First-principles data

Compound & System & Method & Result \\
\hline
the fourth transition state in the aqueous cleavage of the Ge-N bond of GeF3-NH2 (a cluster model of the oxidised surface of a nitride of Ge) by HF2⁻ & 3 further explicit waters, etchant at 1 mol/L, associative path; at this point: Ge-F forms and H transfer & B3LYP-D4/C-PCM & internuclear distance of the scissile Ge–N bond to the leaving group 2.001 angstrom; unsigned wavenumber of the imaginary mode 80 cm-1; r(Ge–F, forming) 2.829 angstrom; angle θ between the incipient bond and the bond to the leaving group (LG) 69 ° \\
sixth transition state in the aqueous cleavage of the Ge-N bond of GeF3-NHGe(OH)3 (a cluster model of the oxidised surface of a nitride of Ge) by HF2⁻ & 3 further explicit waters, etchant at 1 mol/L, associative path; at this point: Ge-N breaks and H transfer & B3LYP-D4/C-PCM & internuclear distance of the scissile Ge–N bond to the leaving group 3.491 angstrom; unsigned wavenumber of the imaginary mode 48 cm-1 \\